Simulation summary

We ran RPBE ΔSCF on r2SCAN+rVV10 geometries on a surface Pt atom (bonded to H and 9 Pt; 1.1 Å below the adsorbate-free surface's top heavy atom) beside reacted pyridine (split into C5H4N (on O and Pt) and H (on Pt)) on Pt(111)-(2×2)-O (θ = 1/4, fcc sites) (surface coverage 0.94 nm⁻²) (remark: its lab check passed, but had no case like this; other products may be lower) and found that its Pt 4f7/2 binding energy (referenced to the Fermi level, calibrated to one measured line) is 71.59 eV and its Pt 4f7/2 binding energy shift relative to the substrate peak is 0.53 eV. When the surface reaction SiH2I2* → SiH2I* + I* on silicon-terminated CoSi2(111) precovered with 1.3 iPr-amd/nm² (1.49 nm² cell, iPr-amd: N,N'-diisopropylacetamidinate) is calculated with r2SCAN+rVV10//rev-vdW-DF2 (remark: the same calculation in rev-vdW-DF2 missed its lab check on clean surfaces' barriers), the E_a from the adsorbed reactant is 0.22 eV, the activation barrier for the back reaction starting from separately adsorbed products is 2.00 eV and the apparent activation barrier, referenced to the gas-phase reactant is -0.31 eV. We ran HSE06 on N_O–P_Ge in α-quartz GeO2 (No. 152) (charge-state-specific ground-state geometry) (remark: not checked against measurements) and found that its minimum principal component of the elastic dipole tensor for q = 0 (positive = expansive) is -4.2 eV, its median of the three elastic dipole tensor eigenvalues for the defect with charge 0 (positive when the crystal tends to expand) is -2.2 eV and its largest principal value of the elastic dipole tensor in charge state 0 (positive for lattice expansion) is -0.6 eV. When the reaction CoCp(CO)2(g) + 1/2 CH3OH(g) → Co(s) + CpH(g) + 1/2 HCHO(g) + 2 CO(g) is calculated with ωB97M(2) with measured sublimation enthalpies (remark: the same calculation in ωB97M-V missed its lab check), the reaction enthalpy at 298 K is 3.46 eV. We ran PBEsol on Sn-doped m-ZrO2 (P21/c), 6.25 cat% Sn (polar-phase (001) in-plane lattice, ε_∥ = 0%, this phase in its lowest-energy epitaxial orientation, single quasirandom Zr30Sn2O64 supercell) (remark: not checked against measurements) and found that its mean static dielectric constant at fixed strain is 20.5, its clamped out-of-plane static dielectric constant with the long axis normal to the film and the 2-fold axis in-plane is 16.9, its average high-frequency dielectric constant ε_∞ is 5.32, its smallest eigenvalue of the static ε_r tensor at zero strain change is 16.7, its intermediate principal static dielectric constant at constant strain is 21.9 and its maximum principal value of the clamped static dielectric tensor (constant strain) is 22.8. When the [0-11] step (for a miscut toward (100)) on the (211) surface of W (No. 229) (no reconstruction, monolayer-high, from the (311) vicinal surface with 7.3 Å wide terraces) is calculated with LDA on rescaled PBEsol geometries (remark: the same calculation in r2SCAN+rVV10 missed its lab check; depends on the convention for the terraces' area, here their perpendicular projection), the step formation energy E_step per unit cell along the step is 627 meV and the step line energy is 141.0 meV/Å. We ran HSE06 on Ca on Al's site next to Si on Al's site in alpha-Al2O3 (R-3c) (charge -1, spin 1/2, about C1 symmetry, nucleus: Si with 3 O at 1.67 to 1.75 Å, part of the defect and with the most spin) (remark: this charge is never the stable one; the isotropic part lacks core polarization) and found that its ²⁹Si A-tensor principal component of least magnitude is -2447 MHz, its ²⁹Si A-tensor principal component of second-largest magnitude is -2449 MHz and its largest-magnitude principal value of the ²⁹Si hyperfine tensor is -2592 MHz. We ran CCSD(T)//ωB97X-D3(BJ) on the protonolysis reaction MoCl5(g) + HBr(g) → MoBrCl4(g) + HCl(g) (remark: the same calculation in ωB97M-V missed its lab check on activation energies; its basis overbinds saddles with such heavy atoms, so the barrier is probably too low) and found that its ΔH‡ (298 K, doublet path, vs. separated reactants) is 16.2 kJ/mol. We ran r2SCAN molecular dynamics on a lattice In atom given an initial recoil energy in InP (No. 216) (PKA bonded to 4 P, 144-atom supercell, 0 K, recoil along [0.34 0.92 -1], 49° from the direction to a bonded neighbor, impact parameter 1.0 Å relative to the In atom 4.0 Å ahead) (remark: not checked against measurements; from the kinematics of one head-on collision with a free atom) and found that its lowest Xe ion impact energy that can deliver the threshold recoil for any residual damage is 13.8 eV and its minimum electron kinetic energy to reach the recoil threshold for any residual lattice damage is 486 keV. We ran LAK on r2SCAN geometries on an In atom (bonded to 5 O at 2.10 to 2.33 Å) in amorphous In-Zn oxide (In:Zn = 1:2) (defect-free, quenched sample 5) (remark: such values missed their lab check, which had only other elements; a learned potential made the glass) and found that its C_Q(¹¹⁵In) is -129 MHz. When wurtzite ZnS with Cd on 50% of the cation sites (stress-free, one quasi-random Zn24Cd24S48 cell, lowest unconstrained path found for polarization reversal in 48 formula units) is calculated with HSE06 on r2SCAN+rVV10 geometries (remark: not checked against measurements), the polarization switching barrier is 65.1 meV per formula unit. When a C atom (in C2H6NSi; bonded to 2 H, N and Si) of the adsorbed product of the step O-SiH(NMe2)2* → O-SiH(NMeCH2)* + HNMe2 (earlier: SiH(NMe2)3 binds at O-H and loses NMe2 as HNMe2) on amorphous SiO2 with 4.1 OH per nm² (coverage 0.69 per nm²) is calculated with HSE06 ΔSCF on r2SCAN+rVV10 geometries (remark: not checked against measurements; one small patch, and a learned potential made the glass; the surface is metastable, as it has a lower form; the product may have lower forms), the C 1s core-level shift relative to C bonded to 3 H and N in gas-phase SiH(NMe2)3 is -0.27 eV. We ran harmonic transition-state theory on rev-vdW-DF2 on the reaction SiH2Cl2* → SiHCl2* + H* on Si-terminated NiSi2(111) precovered with 15.6 Si per nm² (1.15 nm² cell) (remark: this method missed its lab check on clean surfaces' barriers) and found that its base-10 logarithm of the forward reaction rate constant in s⁻¹ at 200 °C is 5.5, its base-10 logarithm of the forward reaction rate constant in s⁻¹ at 300 °C is 6.7, its base-10 logarithm of the forward reaction rate constant in s⁻¹ at 400 °C is 7.5 and its log10 of the reactive sticking probability at 300 °C is -6.6. When the point defect B_i in WO3 (No. 14) is calculated with HSE06 (remark: a lower state may be missing; a less sure level; not converged with the cell's size; may be too deep; the host's gap is unsure; this method missed its lab check), the charge-state transition level (+2/+1) under the CBM is 0.25 eV. When a Zn atom (with a share of the trapped electrons; neighbours O at 1.89, 1.94 and 2.10 Å; nearest metal Zn at 2.44 Å; 2.51 Å from the defect) at interstitial H (charge -1; as a hydroxyl; nearest metals Zn at 2.5 Å, Ga at 2.7 Å, Zn at 2.7 Å, In at 2.9 Å and In at 2.9 Å) in amorphous mixed oxide of indium, gallium and zinc in the atomic proportions 2:1:3 is calculated with LAK on r2SCAN geometries (remark: such values missed their lab check; a learned potential made the glass; it may ionize in a larger cell; metals trap two of the electrons, and in HSE06 such forms are almost never as stable as charge +1; includes a lasting rearrangement of the glass), the ⁶⁷Zn NMR quadrupolar coupling parameter C_Q is 22.3 MHz and the quadrupole asymmetry parameter η is 0.43. We ran r²SCAN on P at the Σ11 (332)[1-10] symmetric tilt grain boundary in fcc Cu (substituting for Cu 0.6 Å from the boundary plane, one solute atom per 1.20 nm²) (remark: this method missed its lab check) and found that its segregation energy relative to a substitutional site in bulk Cu (negative = favorable segregation) is -0.57 eV. We ran r²SCAN on the point defect Fe_i in monoclinic HfO2 (charge-state-specific ground-state geometry) (remark: not checked against measurements) and found that its relaxation volume (charge state +1, electron reservoir at the VBM) is 7.1 Å3 and its ΔV_rel (q = +1, E_F = E_C) is 7.9 Å3. We ran r2SCAN ΔSCF on HSE06 geometries on an O atom (bonded to 2 Si at 1.79 to 1.91 Å and 1 In at 2.19 Å; 2.4 Å from the defect's centre; 0.4 Å into the amorphous SiO2 from the interface) at interstitial O (charge -2; 1.6 Å into the amorphous SiO2 from the interface) in a stack of amorphous SiO2 on an amorphous InGaZnO4 substrate (remark: atoms' shifts narrowly missed their lab check; one small model of the interface; includes a wider rearrangement of the stack; atoms move off their sites; includes this model's interface dipole) and found that its O 1s BE shift (reference: mean peak position inside the amorphous InGaZnO4, defect absent) is -0.87 eV. When Li_Ga–Zn_Ga in α-GaN (net spin moment: 2 μB for charge -1, 1 μB for charge -2) is calculated with DD-r2SCAN (remark: the pair isn't bound at some charges; from an extrapolated curve; such values missed their lab check), the E_rel (q = -1, from the q = -2 geometry) is 0.64 eV and the S_HR in charge state -1, from the geometry of charge state -2 is 15. When the reaction NiI* → Ni* + I* on Ni/Si-terminated NiSi(010) (axes b < a < c) is calculated with harmonic transition-state theory on rev-vdW-DF2 (remark: this method missed its lab check on barriers), the base-10 logarithm of the forward reaction rate constant in s⁻¹ at 200 °C is 9.3, the base-10 logarithm of the forward reaction rate constant in s⁻¹ at 300 °C is 9.8, the base-10 logarithm of the forward reaction rate constant in s⁻¹ at 400 °C is 10.2 and the log10 of the reverse rate constant in s⁻¹ at 300 °C, per site at unit coverages is 11.1. When the point defect Au_Al in wurtzite AlN (charge 0, spin 1, about C1 symmetry, nucleus: N with 3 Al at 1.83 to 1.88 Å and 1 Au at 2.12 Å, 2.12 Å from the atom with the most spin) is calculated with DD-PBE0 on HSE06 geometries, the ¹⁴N Fermi contact hyperfine constant is 4.09 MHz, the axial part b of the ¹⁴N hyperfine interaction (A∥ = a_iso + 2b) is 4.46 MHz, the C_Q(¹⁴N) is 2.62 MHz and the atomic spin population (Voronoi partitioning) is 0.207 electrons. When V solute in TiSi (No. 62) (chemical potentials bounded by the elemental phases or spontaneous vacancy formation, competing compounds not considered) is calculated with RPBE on r2SCAN geometries (remark: the same calculation in r2SCAN missed its lab check), the equilibrium E_a for Ti-vacancy-assisted diffusion from the ground-state site, Ti-rich is 6.14 eV and the activation energy for Ti-vacancy-mediated diffusion at equilibrium under Si-rich conditions, referenced to the most stable site is 4.66 eV. When the reaction N-H* + Ge(OMe)4 → N-Ge(OMe)3* + MeOH (first ligand exchange) on β-Si3N4(0001) with 6.0 NH2 and 6.0 NH per nm² (1.50 nm² cell) is calculated with HSE06-D3(BJ)//r2SCAN+rVV10, the theoretical band gap of the thin slab before the reaction step (surface states included) is 4.14 eV, the vacuum-referenced highest occupied level of the unreacted slab is -4.87 eV, the slab LUMO energy relative to vacuum before the reaction step is -0.73 eV, the theoretical transition-state bandgap of the thin slab with surface states included is 4.28 eV, the theoretical electronic gap of the thin slab model with its surface states following the reaction and release of any volatile product is 4.15 eV and the vacuum-referenced highest occupied level of the reacted slab once any volatile product has desorbed is -4.87 eV. When an ordered monolayer of the phosphonic acid C6H2F5O3P (R-PO(OH)2 → RPO3H* + ½ H2, R = pentafluorophenyl) on bare Ag(111) surface (packing density 2.78 molecules/nm², 1 per supercell) is calculated with optB88-vdW on rev-vdW-DF2 geometries (remark: this kind of calculation missed its lab check; such changes were mostly too negative; noisy by about 0.05 eV), the Φ_coated − Φ_uncoated is 0.76 eV. When palladium (111) surface, bare before adsorption, with 5.1 × 10¹⁴ F atoms/cm² adsorbed (surface area of 0.79 nm² per cell) is calculated with RPBE//r2SCAN+rVV10 (remark: its electronic state is in doubt; r2SCAN+rVV10 missed its lab check on level shifts; r2SCAN+rVV10's magnetism here may be an artefact), the work function Φ is 6.24 eV and the work function change relative to the unmodified surface is 1.21 eV. We ran r2SCAN+rVV10 on the etch step (*Si)(*SiH)2SiH + H2O(g) + NH3(g) → (*Si)(*SiH)2Si(OH) + H2(g) + NH3(g) (H2O replacing H, with NH3 as the proton's relay) on Si(110):H (1 H per top Si) (simulation cell of 1.25 nm²) (remark: its k-points omit Γ, so the gap may be too wide) and found that its vacuum-aligned lowest unoccupied level of the product slab, free of gaseous products is -3.31 eV. When interstitial O in amorphous InGaZnO4 of low density (5.53 g/cm³) (at a site where it rests at charge 0 as a peroxide ion, with O bonded to Zn at 2.00 Å, In at 2.16 Å, and O bonded to Zn at 2.06 Å, Zn at 2.11 Å, In at 2.28 Å, Fermi level at the conduction band minimum, against ½O2) is calculated with r²SCAN (remark: a learned potential made the glass; not checked against measurements, and a related check on crystals missed; a single hole may be bound too weakly; one site in one model), the E^f (q = -1) is 0.10 eV. We ran r2SCAN on HSE06 geometries on Co on Hf's site in HfZrO4 (Pc) (polar orthorhombic phase, Hf and Zr in alternate (001) planes, charge -1, spin 2, about C1 symmetry) and found that its N↑ − N↓ summed over all Co atoms is 3.06 electrons, its N↑ − N↓ summed over all Hf atoms is 0.01 electrons, its N↑ − N↓ summed over all O atoms is 0.91 electrons and its N↑ − N↓ summed over all Zr atoms is 0.02 electrons. We ran rev-vdW-DF2//r2SCAN+rVV10 on the reaction Zr* + 4 F* + 4 C2H6(g) → Zr vacancy + Zr(C2H5)4(g) + 4 HF(g) at a top Zr atom (originally bonded to 6 F) on amorphous ZrF4 model (surface area of 1.39 nm² per cell) (remark: r2SCAN+rVV10 missed its lab check on which materials etch; one site of one small amorphous model) and found that its ΔE_rxn per atom removed (overall reaction) is 12.48 eV. We ran RPBE on a single B adatom on the Re(0001) surface (remark: not checked against measurements) and found that its E_b of the adatom relative to the free atom (negative = bound) is -5.833 eV. We ran HSE06 on the point defect Co_i in zinc-blende ZnS (remark: a lower state may be missing; this method missed its lab check on levels) and found that its zero-phonon line energy E_ZPL for capture of an electron by the defect with charge +2 is 2.50 eV, its structural relaxation energy after a defect of charge +2 captures an electron is 0.57 eV, its E_em (radiative e⁻ capture, initial charge +2) is 1.93 eV and its photoluminescence linewidth at room temperature for recombination of a conduction-band electron with the defect in charge state +2 is 0.42 eV. We ran PBEsol on Cu in bcc Ta at the Σ = 3 symmetric tilt boundary, GB plane (112), rotation axis [1-10] (areal solute density 1/0.80 nm⁻²) (remark: the same calculation in r2SCAN missed its lab check) and found that its segregation energy at the preferred site with respect to the substitutional position in bulk Ta (negative = exothermic) is -0.06 eV.